Computed values

Formula	Space group	Case	Method	Remark	Result
bare Ru(0001)	-	N atom (in C6H18N3Sn; bonded to 2 C and Sn) of reacted Sn(NMe2)4 (split into C6H18N3Sn (on Ru) and C2H6N (on Ru)), coverage 0.99 per nm²	r²SCAN on r²SCAN+rVV10 geometries	other products may be lower; the hole is probably overscreened in this small cell; a charge-transfer final state, so the main line may lie higher	final-state partial charge on N from Bader analysis, including the charge of the core hole -1.18 e; Bader electron gain ΔN of the adsorbate in response to core ionization (overestimates the transferred charge) 0.75
V_O with 2 added H near the a-Al2O3/a-SiO2 interface	-	at a depth of 1.2 Å in amorphous Al2O3 from interface 1	hybrid DFT (HSE06)	one site in one model; a nearby site is lower; a lower state of another sort isn't counted; not checked against measurements	energy released on binding 2 free H atoms at constant charge 0 5.61 eV; binding energy of 2 H relative to free atoms (positive = bound), with the Fermi level at the conduction band minimum of amorphous Al2O3 5.61 eV
amorphous In-Ga-Zn oxide (In:Ga:Zn = 4:1:1)	-	O atom (neighbours In at 2.05 Å (which has 5 O), In at 2.11 Å (6 O), In at 2.22 Å (6 O)), defect-free, quenched sample 2, 1 eV broadening, energy scale calibrated to ZnO's measured peak	LAK with a full core hole on r²SCAN geometries	such values missed their lab check; a learned potential made the glass	O K-edge onset energy (σ = 0.25 Mb) 530.75 eV; spectral centroid E_c of the oxygen K-edge absorption in the range 528 to 548 eV 538.17 eV; E_peak (O K-edge XAS, peak 1 of 3) 533.0 eV; photon energy of O K-edge absorption peak 2 of 3 539.1 eV; position of the 3rd of 3 oxygen K-edge X-ray absorption peaks 547.1 eV
bare RuAl(110) surface	-	O atom (bonded to N, and to Ru of the surface) of intact adsorbed N2O, surface coverage 1.00 nm⁻²	RPBE ΔSCF on r²SCAN+rVV10 geometries	its lab check passed, but had no case like this; at best metastable, as a reacted form is lower	O 1s BE (vs. E_F, one-point calibration to experiment) 530.30 eV
Co–La pair (neutral atoms, isolated)	-	energetically lowest electronic state obtained	scalar-relativistic r²SCAN	-	energy gap between the two lowest electronic configurations found at 1.8 Å 0.74 eV; energy gap between the two lowest electronic configurations found at 2 Å 0.92 eV
gaseous Ti(OtBu)	-	name: (tert-butoxo)titanium	B2GP-PLYP-D3(BJ)//ωB97X-D3(BJ)	not checked against measurements; a ground state's spin is unsure; spin-contaminated	VIE 5.85 eV; adiabatic IE with rearrangement upon ionization 6.00 eV; vertical electron affinity (VEA) 0.48 eV; AEA 0.73 eV
θ-Al2O3	C2/m	F on O's site next to a vacancy of O, in its lowest form at each charge	DFT (r2SCAN)	not checked against measurements	(+/0) level relative to the valence band maximum 4.89 eV; pressure coefficient of ε(+1/0) − E_V 12 meV/GPa; pressure coefficient of E_C − ε(+1/0) 33 meV/GPa
gas-phase reaction GaH2Et → GaH3 + C2H4	-	-	ωB97M-V//PBE0-D3(BJ)	not checked against measurements	heat of reaction at 298 K (ΔH, negative if exothermic) 110.7 kJ mol⁻¹; ΔG_rxn at 298 K and 1 bar 74 kJ mol⁻¹; ΔG_rxn at 500 K and 1 bar 48 kJ mol⁻¹; ΔG_rxn at 700 K and 1 bar 23 kJ mol⁻¹
the gas-phase dissociative electron attachment e⁻ + GeMe2Cl2 → GeMe2Cl⁻ + Cl	-	-	B2GP-PLYP-D3(BJ)//ωB97X-D3(BJ)	not checked against measurements	thermochemical threshold E_th(0 K) 2.28 eV
free-standing (011) slab of polar orthorhombic (Pca21) Hf0.5Zr0.5O2 with 12 cation layers	-	P ∥ c, alt. Hf/Zr planes, F⁻ ads. on (+) face, O swapped for F on (−) face, 1 each per 37 Å²	one-shot HSE06 on r²SCAN+rVV10 orbitals and geometries	this method missed its lab check; the k-mesh can miss a band edge	IP (bulk VBM, P⁺ surface) 9.45 eV; IP (bulk VBM, P⁻ surface) 7.26 eV
GaAs (110) surface, bare before adsorption, with 3.0 × 10¹⁴ Cl atoms/cm² adsorbed	-	removal of one surface atom as GaCl3(g), lateral cell area of 1.35 nm²	rev-vdW-DF2//r²SCAN+rVV10	not checked against measurements; a rebuilt layer, which a real surface needn't reach; an upper bound	E_rem, lowest value among the sites found, any ligands sourced from the surface 3.72 eV
CoCl2* + SiH3* → CoCl* + SiH3Cl* on Co(0001)	-	-	RPBE//rev-vdW-DF2	no saddle was found on the path; a reactant or product has no intact minimum	forward barrier on the proposed reaction coordinate, measured from the reactants adsorbed apart from each other 1.07 eV